Relaxed structures from a DFT study of one impact of a neutral 35 eV Ar atom on initially bare Cu(111), after adding 9.1 Cl per nm²; incident along the normal, aimed at a point 0.1 Å from the middle of the widest gap between the top atoms, on a line that passes 0.09 Å from Cu 0.5 Å below the top and 1.39 Å from Cu 2.5 Å below the top

They can include metastable forms, forms that only their symmetry keeps from distorting, and reference structures, such as a clean host or a free molecule. Many lattices were held, and may come from another functional. Learned potentials proposed many of the starting structures, and made any amorphous part.

A slab after an impact (18 Cl and 180 Cu atoms), relaxed in r2SCAN with the first 36 atoms held:
198
Lattice="13.0813 7.5525 0 -13.0813 7.5525 0 0 0 24.1" pbc="T T F"
Cu 0.727 1.259 2
Cu -1.453 2.518 2
Cu 2.907 2.518 2
Cu -3.634 3.776 2
Cu 0.727 3.776 2
Cu 5.087 3.776 2
Cu -5.814 5.035 2
Cu -1.453 5.035 2
Cu 2.907 5.035 2
Cu 7.267 5.035 2
Cu -7.994 6.294 2
Cu -3.634 6.294 2
Cu 0.727 6.294 2
Cu 5.087 6.294 2
Cu 9.448 6.294 2
Cu -10.174 7.553 2
Cu -5.814 7.553 2
Cu -1.453 7.553 2
Cu 2.907 7.553 2
Cu 7.267 7.553 2
Cu 11.628 7.553 2
Cu -7.994 8.811 2
Cu -3.634 8.811 2
Cu 0.727 8.811 2
Cu 5.087 8.811 2
Cu 9.448 8.811 2
Cu -5.814 10.07 2
Cu -1.453 10.07 2
Cu 2.907 10.07 2
Cu 7.267 10.07 2
Cu -3.634 11.329 2
Cu 0.727 11.329 2
Cu 5.087 11.329 2
Cu -1.453 12.588 2
Cu 2.907 12.588 2
Cu 0.727 13.846 2
Cu -0.728 1.265 4.049
Cu -2.908 2.518 4.049
Cu 1.448 2.518 4.045
Cu -2.911 5.032 4.042
Cu 5.803 5.027 4.043
Cu -9.446 6.296 4.042
Cu -5.09 6.287 4.04
Cu -0.714 6.295 4.041
Cu 3.633 6.286 4.042
Cu 7.994 6.293 4.038
Cu -11.637 7.554 4.028
Cu -2.9 7.552 4.022
Cu 5.815 7.554 4.024
Cu 10.183 7.554 4.046
Cu -9.444 8.805 4.043
Cu -5.088 8.82 4.035
Cu -0.712 8.805 4.038
Cu 3.635 8.82 4.039
Cu 7.996 8.813 4.039
Cu -2.908 10.074 4.036
Cu 1.455 10.069 4.046
Cu 5.81 10.081 4.042
Cu -5.096 11.337 4.047
Cu -0.73 11.323 4.049
Cu 3.63 11.34 4.049
Cu -2.908 12.588 4.049
Cu 1.445 12.588 4.041
Cu -0.729 13.844 4.048
Cu -5.092 3.77 4.052
Cu -0.732 3.783 4.052
Cu 3.629 3.765 4.054
Cu -7.267 5.038 4.056
Cu 1.455 5.033 4.053
Cu -7.258 7.552 4.051
Cu 1.469 7.551 4.052
Cu -7.268 10.069 4.051
Cu -10.907 6.299 6.047
Cu -2.174 6.294 6.04
Cu 6.532 6.294 6.042
Cu -4.356 7.554 6.035
Cu 4.361 7.554 6.042
Cu -10.904 8.807 6.049
Cu -2.17 8.81 6.035
Cu 6.536 8.816 6.042
Cu 0.002 0.002 6.056
Cu -2.17 1.27 6.086
Cu -0.013 2.542 6.082
Cu -2.195 3.779 6.09
Cu 2.169 3.77 6.095
Cu 6.523 3.78 6.081
Cu -4.374 5.012 6.08
Cu 0.009 5.048 6.09
Cu 4.343 5.009 6.086
Cu -8.718 5.052 6.089
Cu 8.722 5.051 6.08
Cu -6.527 6.283 6.096
Cu 2.193 6.28 6.089
Cu -8.695 7.548 6.079
Cu 0.036 7.549 6.072
Cu 8.744 7.552 6.067
Cu -6.525 8.821 6.082
Cu 2.196 8.822 6.08
Cu -8.717 10.051 6.085
Cu -4.368 10.096 6.065
Cu 0.009 10.056 6.081
Cu 4.349 10.099 6.075
Cu 8.721 10.056 6.082
Cu -2.194 11.329 6.085
Cu 2.166 11.338 6.08
Cu 6.525 11.331 6.089
Cu -0.016 12.567 6.079
Cu -2.171 13.838 6.086
Cu 0.716 1.284 8.072
Cu 2.91 2.514 8.116
Cu -1.449 5.042 8.108
Cu 7.262 5.039 8.101
Cu -3.639 6.277 8.059
Cu 5.071 6.28 8.065
Cu -10.155 7.55 8.071
Cu -5.8 7.553 8.108
Cu -1.422 7.552 8.053
Cu 2.906 7.552 8.112
Cu 7.288 7.556 8.054
Cu 11.634 7.557 8.111
Cu -3.632 8.832 8.05
Cu 5.076 8.835 8.061
Cu -1.449 10.068 8.101
Cu 7.263 10.076 8.106
Cu 2.906 12.592 8.112
Cu 0.713 13.83 8.071
Cu -1.477 2.556 8.184
Cu -3.655 3.742 8.176
Cu 5.067 3.737 8.179
Cu 0.706 3.812 8.191
Cu -5.833 5.005 8.206
Cu 2.887 4.997 8.208
Cu -7.951 6.292 8.195
Cu 0.773 6.292 8.191
Cu 9.488 6.296 8.175
Cu -7.951 8.806 8.166
Cu 0.774 8.813 8.167
Cu 9.487 8.818 8.167
Cu -5.829 10.106 8.16
Cu 2.888 10.109 8.164
Cu 0.706 11.297 8.171
Cu -3.653 11.368 8.178
Cu 5.069 11.372 8.191
Cu -1.477 12.555 8.188
Cu -11.63 7.558 10.038
Cu -2.895 7.556 10.02
Cu 5.817 7.559 10.029
Cu -0.678 1.257 10.104
Cu 1.473 2.483 10.103
Cu -2.915 5.076 10.091
Cu 5.8 5.092 10.092
Cu -9.486 6.304 10.105
Cu -5.039 6.33 10.106
Cu -0.766 6.309 10.098
Cu 3.666 6.329 10.111
Cu 7.953 6.316 10.087
Cu -9.467 8.778 10.095
Cu -5.026 8.81 10.086
Cu -0.756 8.778 10.084
Cu 3.679 8.804 10.091
Cu 7.964 8.782 10.089
Cu -2.893 10.038 10.087
Cu 5.827 10.033 10.1
Cu 1.437 12.634 10.098
Cu -0.698 13.881 10.105
Cu -5.093 3.77 10.281
Cu -0.726 3.789 10.28
Cu 3.635 3.773 10.307
Cu -7.248 7.547 10.264
Cu 1.462 7.549 10.282
Cu 10.185 7.555 10.26
Cu -0.739 11.327 10.269
Cu 3.638 11.341 10.27
Cu -5.088 11.354 10.264
Cu -7.255 10.077 10.447
Cu -2.908 2.516 10.514
Cu -7.257 5.033 10.524
Cu 1.454 5.039 10.461
Cu 1.45 10.069 10.455
Cu -2.911 12.598 10.457
Cl -6.023 8.606 12.046
Cl -1.659 1.048 12.07
Cl 0.809 3.219 12.072
Cl -2.269 4.332 12.068
Cl 6.447 4.328 12.057
Cl -5.363 5.39 12.08
Cl 3.338 5.386 12.081
Cl -8.515 6.488 12.077
Cl 0.196 6.495 12.073
Cl 8.924 6.49 12.06
Cl 2.702 8.605 12.06
Cl -9.163 9.706 12.07
Cl -0.442 9.717 12.054
Cl 8.274 9.708 12.069
Cl -3.555 10.764 12.059
Cl 5.173 10.759 12.08
Cl 2.094 11.875 12.059
Cl -1.02 12.935 12.07

A slab after an impact (18 Cl and 180 Cu atoms), relaxed in r2SCAN with the first 36 atoms held:
198
Lattice="13.0813 7.5525 0 -13.0813 7.5525 0 0 0 24.1" pbc="T T F"
Cu 0.727 1.259 2
Cu -1.453 2.518 2
Cu 2.907 2.518 2
Cu -3.634 3.776 2
Cu 0.727 3.776 2
Cu 5.087 3.776 2
Cu -5.814 5.035 2
Cu -1.453 5.035 2
Cu 2.907 5.035 2
Cu 7.267 5.035 2
Cu -7.994 6.294 2
Cu -3.634 6.294 2
Cu 0.727 6.294 2
Cu 5.087 6.294 2
Cu 9.448 6.294 2
Cu -10.174 7.553 2
Cu -5.814 7.553 2
Cu -1.453 7.553 2
Cu 2.907 7.553 2
Cu 7.267 7.553 2
Cu 11.628 7.553 2
Cu -7.994 8.811 2
Cu -3.634 8.811 2
Cu 0.727 8.811 2
Cu 5.087 8.811 2
Cu 9.448 8.811 2
Cu -5.814 10.07 2
Cu -1.453 10.07 2
Cu 2.907 10.07 2
Cu 7.267 10.07 2
Cu -3.634 11.329 2
Cu 0.727 11.329 2
Cu 5.087 11.329 2
Cu -1.453 12.588 2
Cu 2.907 12.588 2
Cu 0.727 13.846 2
Cu -0.726 1.267 4.021
Cu -2.913 2.53 4.038
Cu 1.45 2.526 4.033
Cu -0.745 3.788 4.048
Cu -7.256 5.033 4.043
Cu -9.45 6.293 4.018
Cu 7.989 6.293 4.033
Cu -7.256 7.549 4.044
Cu -2.902 7.546 4.028
Cu 1.474 7.535 4.041
Cu -11.635 7.564 4.021
Cu 5.828 7.563 4.046
Cu 10.183 7.556 4.026
Cu -9.446 8.817 4.031
Cu -5.085 8.813 4.044
Cu -0.709 8.8 4.019
Cu 3.644 8.801 4.032
Cu 8.001 8.826 4.045
Cu -2.904 10.075 4.017
Cu 1.462 10.06 4.033
Cu 5.827 10.084 4.049
Cu -5.1 11.337 4.042
Cu -0.723 11.325 4.031
Cu 3.636 11.327 4.021
Cu -2.911 12.594 4.036
Cu 1.449 12.589 4.03
Cu -0.725 13.85 4.032
Cu -5.087 3.788 4.085
Cu 3.637 3.772 4.064
Cu -2.923 5.04 4.073
Cu 1.439 5.031 4.068
Cu 5.809 5.029 4.065
Cu -5.084 6.287 4.067
Cu -0.732 6.29 4.055
Cu 3.64 6.282 4.063
Cu -7.258 10.056 4.069
Cu -0.003 0.02 6.04
Cu -2.169 1.269 6.031
Cu 2.177 1.27 6.045
Cu 0.003 2.553 6.043
Cu -8.729 5.044 6.025
Cu -10.908 6.307 6.031
Cu 0.047 7.548 6.039
Cu 8.729 7.548 6.041
Cu -8.713 7.563 6.036
Cu -2.162 8.818 6.006
Cu -4.362 10.097 6.045
Cu 0.017 10.059 6.049
Cu 4.352 10.079 6.032
Cu -2.187 11.332 6.049
Cu -4.346 2.551 6.106
Cu -6.531 3.813 6.123
Cu -2.229 3.794 6.095
Cu 2.174 3.779 6.099
Cu -0.041 5.049 6.127
Cu 4.359 5.006 6.119
Cu 8.718 5.047 6.072
Cu -6.531 6.278 6.089
Cu -2.214 6.292 6.089
Cu 2.187 6.27 6.101
Cu 6.545 6.304 6.074
Cu 10.905 6.295 6.065
Cu -4.337 7.537 6.061
Cu 4.379 7.555 6.07
Cu -6.49 8.766 6.127
Cu 2.203 8.806 6.065
Cu 6.57 8.859 6.086
Cu -8.698 10.045 6.103
Cu -6.545 11.306 6.102
Cu 2.17 11.331 6.052
Cu -0.015 12.582 6.052
Cu -4.378 5.054 6.193
Cu -1.427 2.538 8.04
Cu -1.387 7.561 7.982
Cu -3.624 8.835 7.999
Cu 0.699 13.848 8.046
Cu 0.715 1.289 8.071
Cu 2.921 2.513 8.122
Cu 7.267 5.02 8.124
Cu -8.027 6.298 8.053
Cu 5.09 6.288 8.108
Cu 2.911 7.547 8.123
Cu -10.167 7.56 8.065
Cu 7.29 7.607 8.088
Cu 11.611 7.578 8.102
Cu 0.774 8.815 8.137
Cu 9.446 8.78 8.055
Cu 5.111 8.866 8.077
Cu -1.451 10.071 8.063
Cu 2.869 10.093 8.135
Cu 0.7 11.307 8.126
Cu 4.995 11.316 8.054
Cu -1.486 12.569 8.146
Cu 2.886 12.6 8.082
Cu 5.095 3.716 8.209
Cu 0.697 3.831 8.163
Cu -1.669 5.02 8.207
Cu 2.89 5 8.223
Cu 0.742 6.285 8.185
Cu 9.469 6.287 8.151
Cu -5.554 7.143 8.209
Cu -7.896 8.761 8.164
Cu -5.805 10.044 8.176
Cu 7.412 10.278 8.213
Cu -3.645 11.359 8.152
Cu -4.093 4.747 8.636
Cu -6.401 4.966 9.158
Cu -3.198 6.913 9.348
Cu -3.068 2.795 9.736
Cu -11.646 7.558 10.03
Cu -4.961 8.67 10.038
Cu -0.829 8.718 10.016
Cu -2.912 9.967 10.038
Cu -0.773 1.297 10.128
Cu 1.465 2.471 10.096
Cu 5.809 5.097 10.133
Cu -9.446 6.28 10.123
Cu -0.865 6.284 10.062
Cu 3.671 6.341 10.146
Cu 7.947 6.347 10.083
Cu -7.225 7.336 10.132
Cu 5.836 7.622 10.05
Cu -9.446 8.741 10.082
Cu 3.704 8.836 10.085
Cu 5.842 10.194 10.102
Cu 1.416 12.645 10.063
Cu -0.729 13.898 10.076
Cu -0.798 3.754 10.188
Cu 1.424 7.535 10.239
Cu 10.152 7.663 10.241
Cu 7.987 8.887 10.165
Cu -0.773 11.292 10.22
Cu 3.675 11.367 10.199
Cu 3.636 3.763 10.295
Cu -5.085 11.296 10.256
Cu 1.432 5.031 10.437
Cu -7.246 9.985 10.414
Cu 1.437 10.048 10.351
Cu -2.92 12.597 10.353
Cu -5.048 6.268 10.743
Cu -2.845 4.996 10.844
Cu -5.076 3.751 10.881
Cu -7.431 5.018 11.427
Cl -6.106 8.396 11.945
Cl 0.652 3.292 11.999
Cl 6.442 4.204 12.048
Cl 9.003 6.415 12.014
Cl 0.145 6.485 11.993
Cl 2.645 8.515 12.007
Cl -0.486 9.655 11.973
Cl -3.611 10.604 12.024
Cl 2.103 11.736 11.96
Cl -1 12.847 12.007
Cl 3.322 5.353 12.092
Cl -9.266 9.709 12.052
Cu -2.674 2.728 12.184
Cl 5.139 10.477 12.224
Cl -1.46 0.876 12.264
Cl -8.867 6.539 12.285
Cl 8.229 9.514 12.394
Cl -5.521 5.291 12.73
Cl -2.356 4.726 13.022
